compound	space group	case	theory	remark	result	experiment
InSb3Te6	-	sheet	r2SCAN+D4	doubtful	electron affinity 4.59 eV	-
ZrSSe	-	2D sheet, under an in-plane biaxial strain of +1.6%	GFN1-xTB (tight binding)	-	hole mass (harmonic mean over directions) 0.523 m_e; energy relative to the unstrained cell 4.287 meV/atom; mean in-plane stress, positive in tension 0.980 N/m	-
ZnLi3	#225	-	GGA-PBE	without LO-TO splitting	top optical phonon 366 cm⁻¹	-
B2CSe	P3m1	-	rev-vdW-DF2	-	density 4.268 g/cm³; mean distance to the nearest neighbour 1.748 Å; lattice constant a 2.967 Å; lattice constant c 5.745 Å; mean distance from the Se site to its 3 nearest neighbours 2.014 Å	-
CaSn	Cmcm	-	GGA-PBE	doubtful	mean Fermi velocity 3.911 10⁵ m/s	-
C3Si	P3m1	-	GGA-PBE	-	energy of formation 0.43 eV per atom	-
Zn2HfPbO6	R3	-	GGA-PBE	-	volume 12.3 Å³ per atom	-
BiHgO2	#99	-	rVV10	doubtful: it relaxed to a cell whose proportions differ from the given one's by over 8%	volume 18.7 Å³ per atom	-
Co8Ta3Ti	#156	-1.5% [0001] uniaxial strain	GGA-PBEsol	-	density of states within about 0.4 eV of the Fermi level 1.400 states/eV per atom; energy relative to the unstrained cell 3.485 meV/atom; uniaxial stress, positive in tension -5.930 GPa	-
CsCl-type AlRu	-	-	GGA-PBE	-	density of states within about 0.2 eV of the Fermi level 0.810 states/eV per atom; mean Fermi velocity 5.412 10⁵ m/s	-
Pb2Ge2Se3Te3	#8	[010] axis strained by +4.5%, remaining dimensions unchanged	GGA-PBE	-	theoretical band gap 0.00 eV	-
vacancy-ordered double perovskite SnCs2Cl6	-	-	r²SCAN	doubtful	hole mass (harmonic mean over directions) 1.921 m_e	-
FeNi	#227	-	GGA-PBEsol	-	density of states within about 0.4 eV of the Fermi level 1.117 states/eV per atom; spin polarisation near the Fermi level -46.40 %; largest spin moment on one atom 2.473 μB; energy relative to the R-3m order 11.60 meV/atom	Fe0.5Ni0.5 (alloy, Fm-3m): ordered moment = 2.54 μB (single crystal, for Fe, 300 K, disordered, neutron scattering)
Cd5PbS2Se4	#8	[010] axis strained by +1.5%, remaining dimensions unchanged	GLLB-SC	-	theoretical band gap 1.53 eV	-
HfEuO2Cl2	#99	-	MACE-MPA-0 (machine-learned potential)	-	energy of formation -2.78 eV per atom	-
TaTiO4	#65	-	PBEsol+U	-	density of states within about 0.2 eV of the Fermi level 0.440 states/eV per atom; spin polarisation near the Fermi level 62.15 %; largest spin moment on one atom 0.452 μB	-